Computed values

Al$_2$WO$_6$ in Pbcn by HSE06 → calculated band gap 4.0 eV
Zn$_3$TeO$_6$ in C2/c by HSE06 → calculated band gap 3.2 eV
NbV$_2$O$_6$ in Cmcm by r2SCAN+U → calculated band gap 0.1 eV
SrPbAc$_2$Ni$_2$Ru$_2$O$_{12}$ in P$\bar{1}$ by HSE06 → calculated band gap 2.2 eV
Sc$_2$CF$_2$ in P$\bar{3}$m1 by HSE06 → calculated band gap 1.9 eV
MgTe in P6$_4$22 by r2SCAN+rVV10 → calculated band gap 2.4 eV [experimental value: MgTe (zincblende, F-43m): band gap = 3.4 eV (direct, low temperature)]
NaClF$_2$ in R$\bar{3}$m by GW (G₀W₀@HSE06) → calculated band gap 7.4 eV
Cu3Al20Sb21 in P1 by HSE06 → calculated band gap 1.2 eV
BeSb2 in R-3m by HSE06 with spin-orbit coupling → calculated band gap 0.0 eV
TiRu$_3$B$_2$ in Amm2 by r²SCAN → calculated band gap 0.0 eV
BaPbO$_3$ in Imma by r²SCAN → calculated band gap 0.3 eV
rock-salt YN in Fm$\bar{3}$m by HSE06 → calculated band gap 1.1 eV [experimental value: band gap = 1.5 eV]
Fe6CoRu2Rh2Ga in P2/m by r²SCAN → calculated band gap 0.0 eV
BaCoGaN$_2$ in P2$_1$ by r²SCAN → calculated band gap 0.4 eV
Mn3YO5 in P3m1 by r²SCAN → calculated band gap 0.5 eV
LiCuP$_2$N$_4$ in I$\bar{4}$ by HSE06 → calculated band gap 3.2 eV
Li$_4$Y$_3$InF$_{16}$ in P$\bar{4}$ by HSE06 → calculated band gap 8.2 eV
BeF$_2$ in I$\bar{4}$2d by HSE06 → calculated band gap 10.7 eV
Cs$_2$CoO$_3$ in Cmcm by HSE06 → calculated band gap 3.0 eV
Ca$_3$AlAs$_3$ in Pnma by DD-r2SCANH with spin-orbit coupling → calculated band gap 1.5 eV
Ti$_4$SiAs$_3$ in P$\bar{6}$m2 by r²SCAN → calculated band gap 0.0 eV
HfMnSn$_2$ in Cmmm by r²SCAN → calculated band gap 0.0 eV
BiPd$_2$ZrS$_6$ in P$\bar{1}$ by r2SCAN+rVV10 → calculated band gap 0.3 eV
Be2SiON2 in I-4m2 by HSE06 → calculated band gap 5.4 eV
NiCuAuSe in P2$_1$/m by r2SCAN+rVV10 → calculated band gap 0.0 eV
NiBe$_2$ in P6$_3$/mmc by r²SCAN → calculated band gap 0.0 eV
CoPtGa2O6 in Ibca by HSE06 → calculated band gap 2.6 eV
Ag$_4$RuO$_5$ in P$\bar{1}$ by r²SCAN → calculated band gap 0.2 eV
KBaFe$_3$CoAs$_4$ in Ccc2 by r²SCAN → calculated band gap 0.0 eV
CaYAlO$_4$ in I4mm by HSE06 → calculated band gap 5.1 eV
Y$_2$ScZrO$_5$N in P1 by HSE06 → calculated band gap 4.7 eV
RbTlO$_2$ in I$\bar{4}$2d by HSE06 → calculated band gap 1.7 eV